Calculations on an ordered monolayer of the sulfonic acid C8H18O3S (R-SO3H → RSO3* + H*, R = octyl, H* on a surface anion) on bare (-111)-oriented monoclinic HfO2 surface (grafting density 2.29 molecules/nm², 1 per simulation cell) with rev-vdW-DF2 (remark: this kind of calculation missed its lab check; such changes were mostly too negative) yield a ΔΦ (vacuum level shift, no band bending) of -1.35 eV.
Calculations on CH2CHCH(a) → CH2CCH(a) + H(a) on RhAl(110)-Al/Rh with rev-vdW-DF2 yield a r(C···H) of the scissile bond in the transition structure of 1.49 angstrom, an absolute value of the transition-state imaginary frequency, frozen slab of 1098 cm⁻¹, a net Bader charge on the adsorbate in the activated complex of -1.27 e and a ΔE_ZPE‡ for the forward reaction of -0.16 eV.
Calculations on SiC* → C* + Si* on Mo(321) with rev-vdW-DF2 (remark: this method missed its lab check) yield an energy barrier for the surface reaction from the adsorbed initial state of 0.65 eV.
With a collision-limit estimate on ωB97M-V//PBE0-D3(BJ), we obtain for the gas-phase reaction Si(NMe2)3(OiPr) → Si(NMe2)3 + OiPr (remark: not checked against measurements) a log10 k∞ (s⁻¹), upper bound, 200 °C of -36.4, a log10 k∞ (s⁻¹), upper bound, 300 °C of -26.4 and a log10 k∞ (s⁻¹), upper bound, 400 °C of -19.3.
With harmonic transition-state theory on r2SCAN+rVV10//rev-vdW-DF2, we obtain for the surface reaction CCCC(ads) → CCC(ads) + C(ads) on Si-terminated MnP-type RhSi(011) (indexed with b < a < c) (remark: the same calculation in rev-vdW-DF2 missed its lab check on barriers) a log10 k_fwd (s⁻¹) at 200 °C of -11.1, a log10 k_fwd (s⁻¹) at 300 °C of -7.0, a log10 k_fwd (s⁻¹) at 400 °C of -4.2 and a lg(k_rev/s⁻¹) at 300 °C, site-normalised, unit coverages of 4.7.
Calculations on an O atom (bonded to 4 In; to 3 In without the defect; 2.96 Å from the defect) at an O vacancy holding one H (charge -1; as H on metal; the missing O was bonded to 3 In; nearest metals In at 2.1 Å, In at 2.4 Å, In at 2.5 Å, In at 3.2 Å and In at 3.6 Å) in In2O3 in the amorphous state with r2SCAN meta-GGA (remark: such values missed their lab check; a learned potential made the glass; it may ionize in a larger cell; metals trap two of the electrons, and in HSE06 such forms are almost never as stable as charge +1; includes a lasting rearrangement of the glass) yield a ¹⁷O quadrupole coupling constant (C_Q) of -4.26 MHz and a quadrupolar asymmetry parameter ηQ of 0.51.
Calculations on an O atom (bonded to 2 In and 1 Ga; 3.46 Å from the defect) at interstitial H (charge -1; as a hydroxyl; nearest metals Ga at 2.4 Å, In at 2.6 Å, Ga at 2.9 Å, Ga at 3.0 Å and Ga at 3.1 Å) in amorphous In-Ga oxide (In:Ga = 1:1) with r2SCAN meta-GGA (remark: such values missed their lab check; a learned potential made the glass; metals trap two of the electrons, and in HSE06 such forms are almost never as stable as charge +1; includes a lasting rearrangement of the glass) yield a ¹⁷O quadrupole coupling constant (C_Q) of 2.67 MHz and a quadrupolar asymmetry parameter ηQ of 0.61.
With r2SCAN+rVV10, we obtain for a free-standing (111) film of 5 cation layers cut from cubic (Fm-3m) ZrO2 (at -3% biaxial strain, bare, held to its symmetry) (remark: not checked against measurements; keeps its phase only while its symmetry is held) a ⟨dM–O⟩ for surface μ_3-O of 2.18 angstrom, a mean Bader charge qB of μ_3-O at the surface of -1.34 e, a ⟨dM–O⟩ for surface μ_4-O of 2.17 angstrom and a mean Bader charge qB of μ_4-O at the surface of -1.35 e.
With HSE06 on r2SCAN geometries, we obtain for a Ga atom (bonded to 4 O; 2.90 Å from the defect) at an O vacancy (charge +2; the missing O was bonded to 1 In, 1 Ga and 2 Zn; nearest metals Zn at 2.3 Å, Zn at 2.3 Å, Ga at 2.9 Å, Ga at 3.2 Å and In at 3.7 Å) in amorphous In-Ga-Zn oxide (In:Ga:Zn = 4:2:3) (remark: such values missed their lab check; a learned potential made the glass; includes a lasting rearrangement of the glass) a ⁷¹Ga QCC (C_Q) of 12.2 MHz.
With scalar-relativistic PBE0, we obtain for the isolated neutral Ne–Fe diatomic system (lowest-lying state found, measured from the free-atom dissociation limit) (remark: not checked against measurements) an E_int at R = 2.8 Å of 0.108 eV.
With r2SCAN meta-GGA, we obtain for a Ge dangling bond (backed by three Ge) near the interface of GeO2 on Ge(001) (0.9 Å into the Ge from interface 1, total charge 0, reaction: Ge-H + HF → Ge-F + H2) (remark: one path at one site in one model; only H's modes are counted; not checked against measurements) a zero-point energy of the transition state minus that of the reactant state, with hydrogen of -0.129 eV, a zero-point vibrational energy (ZPVE) correction to the forward barrier height, deuterium case of -0.091 eV, a ZPE correction to the reverse activation energy (H) of 0.008 eV, a ZPE(transition state) − ZPE(final state) for deuterium of 0.006 eV, a ZPE correction to the reaction energy (H) of -0.137 eV and a reaction ZPE change, products minus reactants, with D of -0.097 eV.
With r2SCAN+rVV10, we obtain for the anatase polymorph of TiO2 with 3 Ga and 3 Ta incorporated substitutionally at Ti sites for every 8 formula units (SG P1, 1 SQS cell, unstressed) (remark: not checked against measurements) a shortest crystallographic axis length of 3.756 angstrom, a length of the second-longest cell vector of 3.786 angstrom, a maximum cell edge length, max(a, b, c) of 10.275 angstrom, a volume per formula unit of 36.52 Å³ and a max. displacement from ideal site of 0.65 angstrom.
With transition-state theory on optB88-vdW//r2SCAN+rVV10, we obtain for an inhibitor layer of imidazole (bound by imidazole → imidazole*) on amorphous Al2O3 film surface with an areal OH density of 7.2/nm² (lateral cell area 1.11 nm², 0.9 molecules per square nanometre) (remark: r2SCAN+rVV10 missed its lab check on layers' densities and losses; one patch of a glass that a learned potential made; the slab has a lower form) a log10(k_des/s⁻¹) for molecular desorption at 150 °C of 0.0, a log10(k_des/s⁻¹) for molecular desorption at 250 °C of 3.3, a log10(k_des/s⁻¹) for molecular desorption at 350 °C of 5.6 and a log10(k_des/s⁻¹) for molecular desorption at 450 °C of 7.1.
Calculations on an O atom (neighbours Zn at 1.91 Å (which has 3 O), Zn at 1.96 Å (5 O), In at 2.08 Å (4 O); 2.77 Å from the defect) at an O vacancy (charge 0; the missing O was bonded to 1 In, 1 Ga and 2 Zn; nearest metals Ga at 1.7 Å, Zn at 1.7 Å, Zn at 1.9 Å, In at 2.8 Å and Ga at 3.5 Å) in In-Ga-Zn oxide (amorphous, 1:3:6 metal atomic ratio) (smeared by 1 eV, energy axis anchored to the peak position measured for ZnO) with r2SCAN with a full core hole (remark: not checked against measurements; a learned potential made the glass) yield a X-ray absorption cross-section σ at O K-edge peak 1 of 3 of 0.90 Mb, a σ_abs at O K-edge peak 2 of 3 of 0.44 Mb and an O K-edge XANES peak cross-section (peak 3 of 3) of 0.45 Mb.
With HSE06 on r2SCAN geometries, we obtain for an O atom (bonded to 3 In at 2.01 to 2.22 Å) in amorphous In-Ga-Zn oxide (In:Ga:Zn = 10:1:1) (defect-free, quenched sample 4) (remark: such values missed their lab check; a learned potential made the glass) a ¹⁷O quadrupole coupling constant (C_Q) of 4.00 MHz.
With transition-state theory with Eckart tunneling on ωB97M-V//ωB97X-D3(BJ), we obtain for the gas-phase formation of SiHCl3 and SiH3SiH2Cl from SiCl4 and Si2H6 via ligand exchange (remark: not checked against measurements) a log₁₀[k∞(100 °C)/(cm³ molec⁻¹ s⁻¹)] of -39.5, a log₁₀[k∞(200 °C)/(cm³ molec⁻¹ s⁻¹)] of -34.1, a log₁₀[k∞(300 °C)/(cm³ molec⁻¹ s⁻¹)] of -30.5 and a log₁₀[k∞(400 °C)/(cm³ molec⁻¹ s⁻¹)] of -28.0.